| crystal | space group | case | functional | remark | result |
|---|---|---|---|---|---|
| Hf5Si3 | P63/mcm | indium atom occupying a silicon lattice site, 1 of 12 replaced | HISS | - | N(E) within ~0.4 eV of EF 0.345 states/eV per atom |
| Zr2Sn | P63/mmc | hafnium atom occupying a zirconium lattice site (11-fold site), 1 of 24 replaced | BEEF-vdW | - | N(E) within ~0.4 eV of EF 0.686 states/eV per atom |
| Mn4FeGe3 | P-31m | neutral Fe-on-Ge antisite, 32-atom cell | r²SCAN | - | N(E) within ~0.4 eV of EF 0.428 states/eV per atom; spin polarization near EF -21.52 %; M_tot per cell 63.64 μB; largest atomic spin magnetic moment 3.715 μB |
| CoAuSn2 | P-3m1 | - | GGA-PBEsol | - | N(E) within ~0.4 eV of EF 0.593 states/eV per atom |
| Cu2BiO4 | C2/c | selenium atom occupying a bismuth lattice site, 1 of 4 replaced | GGA-PBEsol | doubtful: it relaxed to a cell whose proportions differ from the given one's by over 8% | N(E) within ~0.4 eV of EF 0.431 states/eV per atom; spin polarization near EF 5.98 %; M_tot per cell 2.623 μB; largest atomic spin magnetic moment 0.424 μB |
| AlB2-type YB2 | P6/mmm | chromium atom occupying an yttrium lattice site, 1 of 8 replaced | r²SCAN | - | N(E) within ~0.4 eV of EF 0.247 states/eV per atom; spin polarization near EF -12.93 %; M_tot per cell 1.345 μB; largest atomic spin magnetic moment 2.603 μB |
| TaMo4Se10 | P1 | - | HSE06+D3(BJ) | - | N(E) within ~0.4 eV of EF 0.242 states/eV per atom |
| Mg3IrZn8 | P3m1 | neutral zinc-on-magnesium antisite (next to 3 Ir, 1 Mg and 12 Zn), periodic cell with 36 atoms | HSE06 | - | N(E) within ~0.4 eV of EF 0.221 states/eV per atom |